HSE06+D3(BJ) gives Br3Ca4ClF2H2 in Fmm2 a formation energy of -2.5 eV/atom.
PET-OMat-S (machine-learned potential) gives Au6Mn2Pd3 in C2/m a formation energy of -0.2 eV/atom.